Computed values

compound; system; method; result
transition structure for the gas-phase insertion reaction between SiH2I2 and GeH2 to give GeH3SiHI2; reaction path with spin multiplicity 1; ωB97X-D3(BJ); "magnitude of the imaginary frequency 32 cm-1; Si-H distance (additional bond between the two reactants) 1.51 Å; Si-H Mayer bond order (additional bond between the two reactants) 0.73; total Hirshfeld charge on the first reactant's atoms 0.04 e"
vapor-phase ligand metathesis of SiBr4 with SiCl4 giving SiBr3Cl and SiBrCl3; -; ωB97X-D3(BJ); "activation entropy at 298 K and 1 bar (from separated reactants, singlet path) -161.4 J/(mol K); zero-point contribution to the activation enthalpy (from separated reactants, singlet path) 0.6 kJ/mol"